| Formula | Symmetry | System | Method | Remark | Result |
|---|---|---|---|---|---|
| BaAg2SiS3Se | P1 | - | GGA-PBEsol | - | energy of formation -0.89 eV/atom |
| CsRb2NaF4 | Imm2 | - | PBE0 | without LO-TO splitting | top optical phonon 305 cm-1 |
| TaTiN2 | P321 | - | PET-OMAD-S (machine-learned potential) | - | energy of formation -1.49 eV/atom |
| Li2GeI4 | C2/m | - | r²SCAN | without LO-TO splitting | top optical phonon 252 cm-1 |
| SrMgSe2 | R-3m | +0.5% biaxial strain in the (0001) plane | r²SCAN | - | strain normal to the (0001) plane -0.339 % |
| Gd2MnFe2 | Immm | - | MACE-MPA-0 (machine-learned potential) | doubtful: it relaxed to a cell whose proportions differ from the given one's by over 8% | energy of formation 0.05 eV/atom |
| AlNbO4 | Pnc2 | +1.6% uniaxial strain along [100] | r²SCAN | without LO-TO splitting | top optical phonon 877 cm-1 |
| InAl2NAs2 | P3m1 | -1.5% biaxial strain in the (0001) plane | r²SCAN | - | lattice constant a 3.801 Å; lattice constant c 9.440 Å; density 4.677 g/cm³; mean distance to the nearest neighbour 2.196 Å; shortest distance from As to its first shell of neighbours 2.381 Å; longest distance from As to its first shell of neighbours 2.618 Å |
| ZnGeO3 | Pmma | - | DFT-LDA | doubtful: it includes the strain energy of another functional's geometry | energy of formation -1.83 eV/atom |
| ScMo5 | C2/m | at 3 GPa | r2SCAN+D3(BJ) | - | volume 15.8 Å³/atom |
| TaW3 | Immm | -2% biaxial strain in the (001) plane | mBEEF | - | volume 15.4 Å³/atom |
| ZrTiMoLi | F-43m | - | r2SCAN+D3(BJ)-ATM | - | energy of formation 0.13 eV/atom |